Calculations on tetrakis(dimethylamido)hafnium adsorbed on a full inhibitor layer of aniline (bound by aniline → aniline*; 0.9 per nm²) on a-Al2O3 surface covered with fluorine at 7.2 atoms/nm² (10 Pa gas pressure, 1.11 nm² cell) with transition-state theory on r²SCAN+rVV10 (remark: not checked against measurements; one patch of a glass that a learned potential made; the slab has a lower form; with estimated vibrations) yield a common logarithm of the fraction of sites occupied by the intact molecule at equilibrium at 250 °C, disregarding reactions of -2.1.

Calculations on Mo(CO)6 adsorbed on a full inhibitor layer of (dimethylamino)dimethyl(octyl)silane (bound by SiMe2(nOct)(NMe2) → SiC12H28N* + ½ H2; 1.1 per nm²) on bare TiN(100) slab (10 Pa gas pressure, 1.78 nm² cell) with transition-state theory on optB88-vdW//r²SCAN+rVV10 (remark: not checked against measurements; with estimated vibrations) yield a common logarithm of the fraction of sites occupied by the intact molecule at equilibrium at 250 °C, disregarding reactions of -5.0.

Calculations on tricarbonyl(trimethylenemethane)ruthenium adsorbed on a full inhibitor layer of (dimethylamino)trimethylsilane (bound by SiMe3(NMe2) → SiC3H9* + C2H6N*; 0.8 per nm²) on bare amorphous HfO2 (1.19 nm² cell, gas at 10 Pa) with transition-state theory on r²SCAN+rVV10 (remark: not checked against measurements; one patch of a glass that a learned potential made; with estimated vibrations) yield a common logarithm of the fraction of sites occupied by the intact molecule at equilibrium at 250 °C, disregarding reactions of -4.2.

With transition-state theory on rev-vdW-DF2//r²SCAN+rVV10, we obtain for MoO2Cl2 adsorbed on a full inhibitor layer of pinacolborane (bound by HBpin → BC6H12O2* + ½ H2; 2.6 per nm²) on bare Mo(110) (1.54 nm² cell, gas at 10 Pa) (remark: not checked against measurements; its electronic state is in doubt; the adsorbed precursor is ionized, so this holds only at about one per cell; with estimated vibrations) a common logarithm of the fraction of sites occupied by the intact molecule at equilibrium at 400 °C, disregarding reactions of -6.5.

With transition-state theory on r²SCAN+rVV10, we obtain for (cyclopentadienyl)tris(dimethylamido)hafnium adsorbed on a full inhibitor layer of 1-octanethiol (bound by OctSH → C8H17S* + ½ H2; 6.1 per nm²) on clean (110) surface of tungsten (10 Pa gas pressure, 1.48 nm² cell) (remark: not checked against measurements; with estimated vibrations) a common logarithm of the fraction of sites occupied by the intact molecule at equilibrium at 250 °C, disregarding reactions of -11.3.

With transition-state theory on r²SCAN+rVV10, we obtain for tricarbonyl(trimethylenemethane)ruthenium adsorbed on a full inhibitor layer of thiophene (bound by thiophene → C4H3S* + ½ H2; 4.7 per nm²) on bare Cu(111) (1.48 nm² cell, gas at 10 Pa) (remark: not checked against measurements; with estimated vibrations) a common logarithm of the fraction of sites occupied by the intact molecule at equilibrium at 250 °C, disregarding reactions of -8.7.

With transition-state theory on rev-vdW-DF2//r²SCAN+rVV10, we obtain for bis(ethylcyclopentadienyl)ruthenium adsorbed on a full inhibitor layer of (3-aminopropyl)triethoxysilane (bound by APTES → SiC9H22NO3* + ½ H2; 1.3 per nm²) on clean (0001) surface of ruthenium (10 Pa gas pressure, 1.57 nm² cell) (remark: not checked against measurements; with estimated vibrations) a common logarithm of the fraction of sites occupied by the intact molecule at equilibrium at 250 °C, disregarding reactions of -7.3.

With transition-state theory on HSE06-D3(BJ)//r²SCAN+rVV10, we obtain for tricarbonyl(trimethylenemethane)ruthenium adsorbed on a full inhibitor layer of pinacolborane (bound by HBpin + H* → BC6H12O2* + H2; 1.7 per nm²), less one molecule per cell, on a-Si3N4 with 4.3 NH2/nm² and 4.3 NH/nm² (10 Pa gas pressure, 1.16 nm² cell) (remark: not checked against measurements; one patch of a glass that a learned potential made; the slab has a lower form; with estimated vibrations) a common logarithm of the fraction of sites occupied by the intact molecule at equilibrium at 250 °C, disregarding reactions of -6.0.